Computed values

Q: What does r2SCAN+rVV10 give for hexagonal WLiN₂ (P6₃/mmc)?
A: The calculated electronic band gap is 0.00 eV.

Q: What does DD-RSH-CAM with spin-orbit coupling give for VTcTe (F-43m)?
A: The calculated electronic band gap is 0.53 eV.

As measured, Y2S3 (monoclinic, P21/m) has a band gap of 2.58 eV.
Q: What does HSE06+D3 give for Y2S3 (Pnma)?
A: The calculated electronic band gap is 1.27 eV.

Q: What does HSE give for Y5Si3N9 (Cmce)?
A: The calculated electronic band gap is 3.02 eV.

Q: What does r2SCANh give for monoclinic Mg₂Ga₂C₅N₁₀ (C2/m)?
A: The calculated electronic band gap is 2.89 eV.

Q: What does HSE give for hexagonal Nb₃Al₅O₁₂ (P6₃/mmc)?
A: The calculated electronic band gap is 1.97 eV.

Task: estimate the HSE06+D3 result for trigonal Mo₂SiSe₄S₂ (P3̄m1).
Answer: calculated electronic band gap 0.72 eV

Q: What does HSEsol give for tetragonal Be₂TeSe (P4̄m2)?
A: The calculated electronic band gap is 2.47 eV.

Q: What does r²SCAN give for CoNi4 (I4/m)?
A: The calculated electronic band gap is 0.00 eV.

Task: estimate the HSE result for triclinic Al₃Ga₃O₈ (P1̄).
Answer: calculated electronic band gap 4.63 eV

Task: estimate the DD-r2SCANH with spin-orbit coupling result for LiZrRhSn (F-43m).
Answer: calculated electronic band gap 1.75 eV

Q: What does HSE give for trigonal InSiAsO₆ (P3̄1c)?
A: The calculated electronic band gap is 4.76 eV.

Q: What does HSE give for tetragonal GaInZnGeAs₄ (I4̄)?
A: The calculated electronic band gap is 0.86 eV.

Q: What does DD-r2SCANH with spin-orbit coupling give for dolomite-type MgSnB₂O₆?
A: The calculated electronic band gap is 7.70 eV.

When InS (β, orthorhombic, Pnnm) is measured, the band gap is 2.07 eV (indirect).
Q: What does HSE give for orthorhombic InS (Pnma)?
A: The calculated electronic band gap is 2.36 eV.

Task: estimate the r²SCAN result for cubic Na₄CaC₃N₆ (Im3̄m).
Answer: calculated electronic band gap 3.90 eV

Task: estimate the DD-r2SCANH with spin-orbit coupling result for cubic BeLiSb (F4̄3m).
Answer: calculated electronic band gap 1.40 eV

Task: estimate the r²SCAN result for InCrO3 (R-3).
Answer: calculated electronic band gap 2.17 eV

Task: estimate the HSE result for In6TeO12 (R-3).
Answer: calculated electronic band gap 2.87 eV

Q: What does HSE give for Cs2RbH3 (P-3m1)?
A: The calculated electronic band gap is 3.38 eV.

Q: What does r²SCAN give for monoclinic Si₄P₄SeS (Cm)?
A: The calculated electronic band gap is 1.52 eV.

Task: estimate the G0W0 with spin-orbit coupling result for tetragonal Hg₅Ag₂GeS₈ (I4̄m2).
Answer: calculated electronic band gap 0.53 eV

Q: What does HSE give for Ga3Al5O12 (P1)?
A: The calculated electronic band gap is 5.44 eV.

Q: What does r2SCAN+rVV10 give for rhombohedral SnCd₃Hg₃TlSb₃Se₁₂ (R3)?
A: The calculated electronic band gap is 1.92 eV.

Task: estimate the r²SCAN result for cubic PdCoFe₂ (Fm3̄m).
Answer: calculated electronic band gap 0.00 eV

Q: What does r2SCAN+rVV10 give for trigonal BiTlSe₂ (P3̄m1)?
A: The calculated electronic band gap is 0.30 eV.

Q: What does HSE give for orthorhombic OF₂ (Aea2)?
A: The calculated electronic band gap is 5.64 eV.

Task: estimate the r²SCAN result for trigonal Co₂V₂NaSb₃ (P3m1).
Answer: calculated electronic band gap 0.26 eV

Q: What does r2SCAN+rVV10 give for orthorhombic Ir₃Ge₂Te (Pnma)?
A: The calculated electronic band gap is 0.00 eV.

Q: What does r²SCAN give for hexagonal Al₂Fe₃Gd (P6/mmm)?
A: The calculated electronic band gap is 0.00 eV.

Q: What does HSE give for tetragonal Ta₂TiO₆ (P4₂/mnm)?
A: The calculated electronic band gap is 0.73 eV.

Task: estimate the HSE result for tetragonal WYBaRbO₆ (P4₂/mmc).
Answer: calculated electronic band gap 3.89 eV